compound & symmetry & theory & calculated smallest direct gap [eV] \\
\hline
In2GaAl2As5 & Imm2 & HSE06 & 1.334 \\